| Formula | Symmetry | Case | experiment | Method | Result |
|---|---|---|---|---|---|
| orthorhombic Cl5 Na4 Tl1 | Immm | - | - | TASK | effective mass of electrons 1.03 m_e |
| B2NAs | - | sheet | - | DFT (LDA) | ionisation energy 5.36 eV |
| beta-dichromium nitride | P-31m | - | a = 4.818, c = 4.49 Å (hexagonal), density = 6.51 g/cm³ (hexagonal, theoretical density) | DFT-r2SCAN | lattice parameter along the a axis 4.763 angstrom; lattice constant c 4.383 angstrom; theoretical density 6.826 g/cm^3; average nearest-neighbour interatomic distance 1.914 angstrom; min. N–1NN distance 1.908 angstrom; longest center-to-vertex distance in the N coordination polyhedron 1.936 angstrom |
| NiAg5In4 | C2/m | - | - | TM | mean atomic volume 20.0 Å^3/atom |